Computed values

## C₂₀H₁₀N₂ (space group P1̄, triclinic), at 4.5 GPa
LDA results
m_e*: 1.96 m_0